Compound & Space group & Case & Functional & Remark & Result \\
\hline
IrAsTe & Pmn21 & biaxial ε_∥ = -1%, (100) plane & SevenNet-0 (machine-learned potential) & - & energy relative to the unstrained cell 1.919 meV/atom; mean in-plane stress, positive in tension -1.445 GPa \\
In2Al2PAs3 & R3m & strained +2.25% in shear between [1-100] and [11-20] & DFT-LDA & - & energy relative to the unstrained cell 1.509 meV/atom; shear stress 0.876 GPa \\
Ba2LuPO6 & Fm-3m & biaxial ε_∥ = +0.8%, (001) plane & r2SCAN meta-GGA & - & energy relative to the unstrained cell 1.569 meV/atom; mean in-plane stress, positive in tension 2.449 GPa \\
Cs2GeCl5Br & I4mm & +1.6% uniaxial strain along [110] & r2SCAN meta-GGA & - & energy relative to the unstrained cell 0.328 meV/atom; uniaxial stress, positive in tension 0.209 GPa \\
Si4C3Ge & P-43m & biaxially strained by +3% in the (001) plane, cell otherwise fixed & PBEsol+D3(BJ) & - & energy relative to the unstrained cell 24.31 meV/atom; mean in-plane stress, positive in tension 10.40 GPa \\
Zn4SeSPo2 & I-4 & +2% uniaxial strain along [110] & DFT (PBEsol) & - & energy relative to the unstrained cell 1.929 meV/atom; uniaxial stress, positive in tension 1.206 GPa \\
In2Ga2As3Sb & P3m1 & biaxially strained by +1% in the (0001) plane, cell otherwise fixed & r2SCAN meta-GGA & - & energy relative to the unstrained cell 2.249 meV/atom; mean in-plane stress, positive in tension 1.292 GPa \\
NiAs-type scandium monotelluride & P63/mmc & -2% [1-100] uniaxial strain & HISS & doubtful & energy relative to the unstrained cell 2.361 meV/atom \\
Rb3RhH6 & Fm-3m & -2.4% [110] uniaxial strain & WC & - & energy relative to the unstrained cell 1.025 meV/atom; uniaxial stress, positive in tension -0.882 GPa \\
Ag2CdSnSTe3 & Cm & -2% uniaxial strain along [010] & r2SCAN+rVV10 & - & energy relative to the unstrained cell 1.530 meV/atom; uniaxial stress, positive in tension -0.791 GPa \\
As2Se3 & C2/m & -0.5% uniaxial strain along [010] & MACE-MPA-0+D3(BJ) (machine-learned potential) & - & energy relative to the unstrained cell 0.116 meV/atom; uniaxial stress, positive in tension -0.303 GPa \\
IrPtSn4 & P4/mmm & biaxial ε_∥ = -1.6%, (001) plane & r2SCAN+SOC & - & energy relative to the unstrained cell 5.556 meV/atom; mean in-plane stress, positive in tension -2.786 GPa \\